Simulation summary

Calculations on HgPd2PtO6 [Cmmm, No. 65] with r²SCAN yield an electrons per atom (filled shells, Hg 5d) of 9.9, a band centre from the Fermi level (filled shells, Hg 5d) of -5.86 eV, an electrons per atom (filled shells, Pd 4d) of 8.0, a band centre from the Fermi level (filled shells, Pd 4d) of -4.46 eV, an electrons per atom (filled shells, Pt 5d) of 8.1 and a band centre from the Fermi level (filled shells, Pt 5d) of -3.25 eV. With r²SCAN, we obtain for Ba7EuIr2O12 [R32, No. 155] an electrons per atom (filled shells, Ba 5p) of 5.8, a band centre from the valence band top (filled shells, Ba 5p) of -12.24 eV, an electrons per atom (filled shells, Eu 5d) of 1.1, a band centre from the valence band top (filled shells, Eu 5d) of -3.59 eV, an electrons per atom (filled shells, Eu 4f) of 6.4 and a band centre from the valence band top (filled shells, Eu 4f) of -0.70 eV. Calculations on Hf2Ta2Ru [I4/mmm, No. 139] with r²SCAN yield an electrons per atom (filled shells, Hf 5d) of 3.0, a band centre from the Fermi level (filled shells, Hf 5d) of -2.10 eV, an electrons per atom (filled shells, Ta 5d) of 4.1, a band centre from the Fermi level (filled shells, Ta 5d) of -1.64 eV, an electrons per atom (filled shells, Ru 4d) of 7.4 and a band centre from the Fermi level (filled shells, Ru 4d) of -2.47 eV. Calculations on Fe6Co2N [I4/mmm, No. 139] with r²SCAN yield an electrons per atom (filled shells, Fe 3d) of 6.6, a band centre from the Fermi level (filled shells, Fe 3d) of -3.11 eV, an electrons per atom (filled shells, Co 3d) of 7.7, a band centre from the Fermi level (filled shells, Co 3d) of -2.83 eV, an electrons per atom (filled shells, N 2p) of 4.4 and a band centre from the Fermi level (filled shells, N 2p) of -6.72 eV. Calculations on Mg2Rh12P7 [P-6, No. 174] with r²SCAN yield an electrons per atom (filled shells, Rh 4d) of 8.2, a band centre from the Fermi level (filled shells, Rh 4d) of -3.29 eV, an electrons per atom (filled shells, P 3p) of 3.5 and a band centre from the Fermi level (filled shells, P 3p) of -5.66 eV. Calculations on La8ZnIn3 [Cmc21] with r²SCAN yield an electrons per atom (filled shells, In 5s) of 1.2, a band centre from the Fermi level (filled shells, In 5s) of -5.33 eV, an electrons per atom (filled shells, In 5p) of 2.2 and a band centre from the Fermi level (filled shells, In 5p) of -1.35 eV. With r²SCAN, we obtain for BaLa2Ti3O10 [P2_1/m, No. 11] an electrons per atom (filled shells, Ba 5p) of 5.9, a band centre from the valence band top (filled shells, Ba 5p) of -10.34 eV, an electrons per atom (filled shells, La 5d) of 1.1, a band centre from the valence band top (filled shells, La 5d) of -2.56 eV, an electrons per atom (filled shells, La 4f) of 0.2 and a band centre from the valence band top (filled shells, La 4f) of -1.50 eV. Calculations on monoclinic GaTe [C2/m] with r2SCAN+rVV10 yield an electrons per atom (filled shells, Ga 4s) of 1.2, a band centre from the valence band top (filled shells, Ga 4s) of -6.62 eV, an electrons per atom (filled shells, Ga 4p) of 1.9, an electrons per atom (filled shells, Te 5s) of 1.7, a band centre from the valence band top (filled shells, Te 5s) of -11.16 eV and an electrons per atom (filled shells, Te 5p) of 4.2.